## the reaction RhH(PF3)4(g) + 1/4 O2(g) → Rh(s) + 4 PF3(g) + 1/2 H2O(g)
ωB97M(2) with measured sublimation enthalpies results
remark: the same calculation in ωB97M-V missed its lab check
298 K reaction enthalpy: 0.89 eV

## reaction WOCl4(g) + 8/17 (CH3)3CNH2(g) → W(s) + 5/17 CH3CCH(g) + CO(g) + 4/17 N2(g) + 4 HCl(g)
ωB97M-V with measured sublimation enthalpies results
remark: this method missed its lab check
298 K reaction enthalpy: 2.77 eV

## reaction 5 MoH2Cp2(g) + 3 SiH3CH3(g) → Mo5Si3(s) + 53/5 CpH(g) + 36/5 H2(g)
CCSD(T) with measured sublimation enthalpies and rev-vdW-DF2's formation energy of the solid results
298 K reaction enthalpy: -1.56 eV

## the reaction Ru(C2H5)Cp(CO)2(g) + 5/2 HCHO(g) → Ru(s) + 7/2 C2H2(g) + 9/2 CO(g) + 4 H2(g)
CCSD(T) with measured sublimation enthalpies results
298 K reaction enthalpy: 8.28 eV